Crystal, System, Method, Remark, Result
aluminium nitride (AlN), "vacancy–B defect pair (Vac(Al)–B(Al)), charge -1, spin 1, about C1 symmetry, nucleus: N with 3 Al at 1.87 Å, 3.49 Å from the atom with the most spin", HSE06 hybrid DFT, -, a_iso(¹⁴N) 14.3 MHz; ¹⁴N dipolar HFCC A_dip (A∥ = A_iso + 2A_dip) 17.6 MHz; ¹⁴N NQCC 5.02 MHz; quadrupolar asymmetry parameter ηQ 0.02; net spin within the atom's Voronoi cell 0.762 electrons; s-orbital spin population in the atom's PAW sphere 0.020 electrons
gallium mononitride (GaN), "vacancy–Cd defect pair (Vac(N)–Cd(Ga)), charge +1, spin 1/2, about Cs symmetry, nucleus: N with 4 Ga at 1.90 to 1.97 Å, 3.65 Å from the atom with the most spin, mean of 2 alike", r²SCAN on HSE06 geometries, this charge is never the stable one; in a test radical the isotropic part was over 25% off the all-electron value, a_iso(¹⁴N) 5.19 MHz; ¹⁴N dipolar HFCC A_dip (A∥ = A_iso + 2A_dip) 1.70 MHz